Calculated properties

r2SCAN+SOC run on (10-10)-oriented Nb2RuAl3 surface (P63/mmc), 8.9 Å thick (remark: doubtful: it includes the strain energy of another functional's geometry) finished: γ_surf = 1.87 J/m^2
r2SCAN run on (100)-oriented La2GeS5 surface (Pbam), 7.7 Å thick finished: γ_surf = 0.44 J/m^2
SevenNet-0 (machine-learned potential) run on (100)-oriented Zr2MoGe2 surface (P4/mbm), 13.6 Å thick finished: γ_surf = 1.97 J/m^2
PBEsol run on (001)-oriented HfTa4C5 surface (I4/m), 4.5 Å thick finished: γ_surf = 2.05 J/m^2